Simulation summary

tetragonal GeSe$_2$ [I$\bar{4}$2d], Sc atom occupying a Ge lattice site ($\mathrm{Sc_{Ge}}$), 1 out of 10
functional: r²SCAN
lattice parameter a: 5.897 Å
cell length c: 9.754 Å
mean dopant–neighbour distance over the 4 closest atoms: 2.575 Å
relative change in mean atomic volume: 0.428 %